Calculated properties

rev-vdW-DF2 gives the band of the Hf-O stretch of OH bonded to Hf (mixed with the torsion of OH bonded to Hf; one mode per cell) at the reacting site before the step O-H* + AlEt3 → O-AlEt2* + C2H6 on hydroxyl-terminated monoclinic HfO₂(-111) with 2.3 terminal and 2.3 bridged OH per nm² (cell area 1.3 nm²) (remark: not checked against measurements) an infrared intensity (per cell, field normal to the surface) of 17 km/mol.

r2SCAN+rVV10 predicts that a single germanium atom on the (110) face of aluminum has an energy change on exchange with a surface atom of 0.589 eV.

r2SCAN-D4/SMD//B3LYP-D4 predicts that the aqueous cleavage of the Si-O bond of Si(OH)F2-OSi(OH)3 (a cluster model of SiO2) by two HF (3 further explicit waters, etchant at 1 mol/L, its parts already together, associative path) (remark: this method missed its lab check; the change with temperature is unreliable) has a log10 of the Eyring rate per bond in s⁻¹ (80 °C, 1 mol/L of preassociated etchant) of 7.3.

rev-vdW-DF2 gives the atomic F adsorbate on the Al-terminated NiAl (100) facet (3 F adatoms per cell (4.5 nm⁻²), the most weakly bound one in its preferred site while the rest remain adsorbed) (remark: metastable, as a structure with another adatom moved lies lower) a vibrational frequency of F in the fixed host (lowest of three modes) of 148 cm⁻¹, a vibrational frequency of F in the fixed host (middle of three modes) of 200 cm⁻¹ and a vibrational frequency of F in the fixed host (highest of three modes) of 381 cm⁻¹.

ωB97M-V/SMD//B3LYP-D4 with no outer waters gives [Cd(C₂H₄NO₂)(OH)(H₂O)₄] in water (octahedral, singlet, ligand bound by 1 amine N; ligand, in any protonation state: glycinate) a Wiberg bond order from Cd to the ligand's amine N of 0.18, a Wiberg bond order from Cd to hydroxide of 0.26 and a Wiberg bond order from Cd to water of 0.07.

HSE06 hybrid DFT gives fluorine in an interstitial position complexed with boron replacing carbon (Fᵢ–B_C) in 4H-SiC (4H polytype, charge -1, spin 1/2, on the quasi-cubic site of C, about Cs symmetry, nucleus: C with 4 Si at 1.88 to 1.90 Å, 3.04 Å from the atom with the most spin, mean of 2 alike) (remark: this charge is never the stable one) an isotropic ¹³C hyperfine coupling a of 10.5 MHz, an axial ¹³C hyperfine coupling b (A∥ = a + 2b) of 2.87 MHz, a net spin on the atom (in its Voronoi cell) of 0.025 electrons, a net s spin on the atom (in its PAW sphere) of 0.002 electrons and a net p spin on the atom (in its PAW sphere) of 0.013 electrons.

r2SCAN+rVV10 predicts that the reaction La(dmpe)* + 3 Cl* → La vacancy + LaCl3(dmpe)(g) (dmpe = 1,2-bis(dimethylphosphino)ethane) at a top La atom (originally bonded to 8 Cl) on LaCl₃(10-10) (1.96 nm² surface cell) (remark: not checked against measurements) has a desorption energy of the etch product of 5.10 eV.

rev-vdW-DF2 predicts that adsorbed N₂H₄ on Ru(10-15) (cyclopentadienyl precoverage 1.8 nm⁻²) (surface cell area 1.69 nm²) (remark: this method missed its lab check on clean surfaces) has an adsorption energy (negative if bound) of -1.73 eV.

binary-encounter-Bethe (BEB) theory on G0W0 levels//ωB97X-D3(BJ) gives gaseous AsH2(OiPr) (name: isopropoxyarsine) (remark: this method missed its lab check) a peak total electron-impact ionization cross section of 15.1 Å².

transition-state theory with Eckart tunneling on PW6B95-D3(BJ)//ωB97X-D3(BJ) gives the gas-phase proton-transfer reaction SiH(CH₃)₃ + HBr → SiBr(CH₃)₃ + H₂ (remark: the same calculation in ωB97M-V missed its lab check on rates) a log10 of the rate constant in cm³ molecule⁻¹ s⁻¹ (100 °C, high-pressure limit) of -28.9, a log10 of the rate constant in cm³ molecule⁻¹ s⁻¹ (200 °C, high-pressure limit) of -25.5, a log10 of the rate constant in cm³ molecule⁻¹ s⁻¹ (300 °C, high-pressure limit) of -23.3 and a log10 of the rate constant in cm³ molecule⁻¹ s⁻¹ (400 °C, high-pressure limit) of -21.7.

HSE06 on r2SCAN geometries gives an O atom (bonded to 2 In and 2 Zn; 2.60 Å from the defect) at an O vacancy holding one H (charge -1; as H on metal; the missing O was bonded to 2 In and 1 Zn; nearest metals Zn at 1.9 Å, In at 2.1 Å, In at 2.2 Å, Zn at 2.6 Å and Zn at 2.9 Å) in amorphous In-Zn oxide (In:Zn = 1:3) (remark: such values missed their lab check; a learned potential made the glass; it may ionize in a larger cell; metals trap two of the electrons, and in HSE06 such forms are almost never as stable as charge +1) a quadrupole coupling C_Q of ¹⁷O of 1.81 MHz.

r2SCAN+rVV10 predicts that the etch step (*N)(*O)2Si(NH2) + HF(g) + H2O(g) → (*N)(*O)2SiF + H2O(g) + NH3(g) (HF replacing NH2, with H2O as the proton's relay) on amorphous Si₂N₂O surface bearing 1.7 NH₂ groups, 3.4 OH groups and 3.4 NH groups per square nanometer (at the Si atom initially bonded to two O (1.63, 1.64 Å) and two N (1.71, 1.72 Å), 1.71 Å bond cleaved, 1.18 nm² surface cell) (remark: one patch of a glass that a learned potential made; one site of one small amorphous model; the surface is metastable, as it has a lower form) has a zero-point correction to the activation barrier (from the adsorbed state) of 0.04 eV and a zero-point correction to the co-adsorption energy of both molecules before reaction of 0.17 eV.

optB88-vdW//rev-vdW-DF2 gives H/Mo₃Si(110) (adatom, Si-terminated surface, preadsorbed I at 6.7 nm⁻²) (surface cell area 1.35 nm²) (remark: the same calculation in rev-vdW-DF2 missed its lab check on clean surfaces) a formation energy (against H2(g)) of 0.01 eV and a change in adsorption energy from the clean surface (positive if weaker) of 0.03 eV.

r2SCAN+rVV10 predicts that a Br atom (bonded to Si of the surface; one of 2 alike) of reacted Br2 (split into 2 × Br (on Si)) on OH/H-terminated Si(100)-(2×1) (one of each per dimer, all OH on the same side of the dimer row) (coverage = 0.85/nm2) (remark: the surface is metastable, as it has a lower form; other products may be lower) has a bond length Br-Si (to the surface) of 2.25 Å and a height above the adsorbate-free surface's top heavy atom of 0.2 Å.

binary-encounter-Bethe (BEB) theory on G0W0 levels//ωB97X-D3(BJ) predicts that gaseous SiMe3(NEtMe) (name: (ethylmethylamino)trimethylsilane) (remark: not checked against measurements) has a total electron-impact ionization cross section at 70 eV of 24.7 Å², a total electron-impact ionization cross section at 100 eV of 23.8 Å², a total electron-impact ionization cross section at 200 eV of 18.6 Å², a total electron-impact ionization cross section at 500 eV of 10.7 Å² and a total electron-impact ionization cross section at 1000 eV of 6.46 Å².

r2SCAN meta-GGA predicts that interstitial H at the Ga core of the 30° Shockley partial in GaP (F-43m, #216) (Burgers vector 1/6⟨112⟩, line along ⟨110⟩, glide plane (111), core structure: glide set, with its core atoms paired along the line, one defect per 15.4 Å of line) has a distance from H to its nearest atom (in the bulk, charge +1) of 1.42 Å and a Löwdin charge of H (in the bulk, charge +1) of -0.02 e.

r2SCAN meta-GGA predicts that an O atom (bonded to 3 Ga; 3.20 Å from the defect) at an O vacancy holding one H (charge -1; as H on metal; the missing O was bonded to 3 Ga; nearest metals Ga at 1.7 Å, Ga at 1.9 Å, Ga at 2.1 Å, Ga at 3.1 Å and Ga at 3.3 Å) in am-Ga₂O₃ (remark: not checked against measurements; a learned potential made the glass; metals trap two of the electrons; includes a lasting rearrangement of the glass; without the cell's charged background, about 0.2 eV higher per unit of positive charge; with the core hole its sign may differ) has an initial-state O 1s binding-energy shift (relative to its element's mean in the defect-free film) of 0.16 eV and an initial-state O 1s binding-energy shift (relative to the same atom without the defect) of 0.02 eV.

rev-vdW-DF2 predicts that an ordered monolayer of the phosphonic acid C11H26NO3P (R-PO(OH)2 → RPO3H* + H*, R = 11-aminoundecyl, H* on a surface anion) on clean (101) facet of anatase-phase TiO₂ (molecular coverage 5.17 nm⁻², 2 per periodic cell) (remark: this kind of calculation missed its lab check; protons moved, so the layer isn't quite the equation's product) has a monolayer thickness (from the uncoated surface's top atom to the molecules', not counting H) of 16.5 Å.

r2SCAN ΔSCF on r2SCAN+rVV10 geometries gives a surface O atom (bonded to 3 La, and to Al of the adsorbate; 0.3 Å below the adsorbate-free surface's top heavy atom) beside the adsorbed product of the step O-H* + AlCl3 → O-AlCl2* + HCl on hydroxylated h-La₂O₃(0001) with 10.0 OH nm⁻² (coverage = 0.83/nm2) (remark: its lab check passed, but had no case like this; one of several forms of this termination; the surface is metastable, as it has a lower form; the substrate's O line converged slowly; the product may have lower forms) an initial-state part of the O 1s shift (relative to the substrate's own line) of 0.09 eV.

CCSD(T)//ωB97X-D3(BJ) predicts that gaseous AlMe2(OtBu) (name: (tert-butoxo)dimethylaluminium) (remark: not checked against measurements; the ion is at best metastable) has an adiabatic electron affinity of -0.06 eV and an anion vertical detachment energy of 0.74 eV.

transition-state theory on r2SCAN+rVV10 with RPBE's prefactor predicts that a single Fe adatom at a close-packed step of fcc Co(100) (remark: this method missed its lab check on barriers) has a rate per path of hopping along the step's foot (25 °C) of 7e+06 s⁻¹, a rate per path of hopping along the step's foot (100 °C) of 9.6e+07 s⁻¹, a rate per path of hopping along the step's foot (250 °C) of 1.9e+09 s⁻¹ and a rate per path of hopping along the step's foot (400 °C) of 9.8e+09 s⁻¹.

HSE06 on r2SCAN+rVV10 geometries gives the polar Pca2₁ phase of HfO₂ with 6.25 cat.% Gd and compensating vacancies on 1.56% of O sites (Hf₃₀Gd₂O₆₃ SQS supercell, one configuration, matched to the polar phase's (001) plane at 0% biaxial strain, own lowest-energy orientation) (remark: not checked against measurements; 4f levels left out) a calculated band gap (counting any defect levels) of 4.91 eV.

DFT (PBEsol) predicts that Cl_Si at the coincidence-site interface between C54 TiSi₂(001) and bcc-Ta(110) (interfacial solute concentration 1 atom per 1.18 nm², surface meshes matched 6:15, azimuthal rotation 10.7°, epitaxial strains in Ta of 1.6% and 0.2%, Miller indices for a < b < c) (remark: the same calculation in r2SCAN missed its lab check; an idealized interface, with no sites tried inside the Ta; the conductor would break within itself first) has a Rice-Wang change in the work of separation per solute atom (negative if embrittling) (solute on the Ta fracture surface) of -2.94 eV.

HSE06 on r2SCAN geometries predicts that an O atom (bonded to 4 In; 3.92 Å from the defect) at an O vacancy holding two H (charge 0; as two H on metals; the missing O was bonded to 3 In; nearest metals In at 1.8 Å, In at 2.3 Å, In at 2.4 Å, In at 3.1 Å and In at 3.3 Å) in indium zinc oxide (amorphous, 5 In per 1 Zn) (remark: such values missed their lab check; a learned potential made the glass) has a quadrupole coupling C_Q of ¹⁷O of 3.01 MHz.